First-principles data

CuAuO2 [P21/m]; BEEF-vdW; calculated bandgap energy 0.00 eV
In3AlN2As2 [Cm], (010) surface, 7.3 Å film; PBEsol; ionization potential (IP) 4.80 eV
Fe₈Ni₂In₃Ga [Pm, #6]; SOGGA11 (remark: doubtful: it includes the strain energy of another functional's geometry); E_mix (ref. Fe₄NiGa₂ and Fe₄NiIn₂, both R3̄m) 9.323 meV per atom
MgRuGa(110) surface [I4mm, #107], slab thickness = 9.0 Å; r2SCAN; mean nearest-neighbour (NN) spacing 2.571 angstrom; distance between the top and bottom atomic planes of the slab 6.907 angstrom; shortest nearest-neighbor distance 2.456 angstrom
Ca₂Pd₂Ge(010) surface [C2/c, #15], slab thickness = 11.2 Å; HSE06; calculated bandgap energy 0.00 eV
SrPtZn(112̄0) surface [P6̄m2, #187], slab thickness = 6.5 Å; HSE12s+SOC (remark: doubtful: it includes the strain energy of another functional's geometry); surface energy σ 0.86 J/m2
In₂AlN₃(101̄0) surface [P3̄m1, #164], slab thickness = 13.6 Å; r2SCAN+D3(BJ); surface energy σ 2.55 J/m2
Hf₃RhPd₂Al₃, thin (101̄0)-oriented layer, about 12 Å thick, orientation given in the ordered crystal's axes, with lithium in place of the outermost palladium; HSE06; average DOS within approximately ±0.2 eV of the Fermi level 0.600 states/eV per atom
PdAu2Cu2Zn2 [C2/m], (001) surface, 12.5 Å film; r2SCAN; work function Φ 4.57 eV
Bi₂Sb₄Se₃Te₆ [Cm, #8], 2D form, 1 monolayer; rVV10; formation energy -0.14 eV/atom
K5H3F2 [C2/m], (010) surface, 3.8 Å film; PBEsol+D3; surface energy σ 0.44 J/m2
Cs₂LiSb [Cmcm, #63]; PET-MAD-S 1.6+D3(BJ) (machine-learned potential); K_0 13 GPa
Mn4Ag3AuCu4Al4 [P-43m]; PBEsol; mean atomic volume 14.1 Å³/atom
CsNaTiO₃ [Cmcm, #63], Se incorporated on the O sublattice (6-fold site), on 1 of 24 sublattice sites; HSE06; energy of substitution 2.83 eV
PdCuSn4 [Fmmm], neutral Sn-on-Pd antisite, 24-atom cell, from the pure elements; r2SCAN (remark: doubtful); E_form 2.46 eV
Hf4Zr4CN7 [Cm], neutral Zr vacancy (site 2 of 4), 48-atom cell, from the pure elements; HSE06 (remark: doubtful: it includes the strain energy of another functional's geometry); E_form 2.69 eV
CaZnIn₅ [P4/mmm, #123], Pb incorporated on the In sublattice (12-fold site), on 1 of 20 sublattice sites; r2SCAN; unit cell dimension a 4.804 angstrom; lattice constant c 7.610 angstrom; mean dopant-site bond length (CN = 12) 3.364 angstrom; relative change in mean atomic volume 0.771 %
LaHfNbN₃ [P2₁/m, #11], neutral Nb vacancy defect, 24-atom supercell, referenced to the pure elements; r2SCAN; E_form 2.81 eV
Cs₂KI₃(101̄0) surface [P3̄m1, #164], slab thickness = 13.6 Å; rVV10; calculated min. direct gap 2.701 eV
Mg₄Rh₈AlSi₃ [Pm3̄m, #221]; HSE06; mean atomic volume 13.2 Å³/atom
Ti₃C₂As [P6₃/mmc, #194], neutral C vacancy defect, 48-atom supercell; HSE06; average DOS within approximately ±0.4 eV of the Fermi level 0.353 states/eV per atom
TiSn₃S₈ [P3m1, #156], neutral S vacancy defect (site 1 of 8), 48-atom supercell; r2SCAN+D3(BJ); average displacement of first-nearest-neighbor atoms away from the defect site 0.300 angstrom; maximum host-atom displacement 0.303 angstrom
Hf₃ZrSn₂S₄Se₈ [Cm, #8]; MACE-MPA-0+D3(BJ) (machine-learned potential); formation energy -1.11 eV/atom
IrPt, thin (001)-oriented layer, approximately 8 Å thick, with Ni on the outermost Ir sites; HSE06; average DOS within approximately ±0.2 eV of the Fermi level 0.913 states/eV per atom